Simulation summary

r2SCAN+rVV10 predicts that the etch step (*O)SiF3 + HF(g) + H2O(g) → *OH + H2O(g) + SiF4(g) (HF breaking the last Si-O back bond, with H2O as the proton's relay; once the site has reacted with 1 HF) on OH-terminated α-quartz SiO$_{2}$(0001) (9.7 geminal silanols/nm²) (1.44 nm² supercell) has a r(O–H) for the newly formed bond, product of 0.98 Å.